| Compound | Symmetry | Method | Nearest-neighbour La–N distance [angstrom] | Nearest-neighbour La–S distance [angstrom] |
|---|---|---|---|---|
| La3NS3 | #62 | DFT (r2SCAN) | 2.33 | 2.89 |